First-principles data

formula	system	functional	remark	result
Mo(CO)4 on the Mo/Si-terminated (110) surface of tetragonal MoSi2	-	rev-vdW-DF2	a ligand is bound by another atom than usual	minimum adsorbate–surface Mo–Si distance 2.49 Å; shortest Mo-Mo bond length at the adsorbate/surface interface 3.10 Å; minimum adsorbate–surface C–Mo distance 1.98 Å; minimum adsorbate–surface C–Si distance 2.35 Å; minimum adsorbate–surface O–Mo distance 2.40 Å; maximum Mo-C bond length within the adsorbate 2.33 Å
MoO<sub>2</sub>Br<sub>2</sub> adsorbed on Si-terminated Mo<sub>3</sub>Si(110) with 17.7 × 10¹⁴ atoms/cm² of predeposited Si	supercell area of 1.35 nm²	rev-vdW-DF2	the surface itself rearranges; an adsorbed state may be short-lived; the search may have missed a lower arrangement of the layer	minimum adsorbate–surface Mo–Si distance 2.41 Å; minimum adsorbate–surface Br–Si distance 2.81 Å; minimum adsorbate–surface O–Si distance 1.64 Å; maximum Mo-Br bond length within the adsorbate 2.63 Å; intra-adsorbate Mo–O bond length 2.00 Å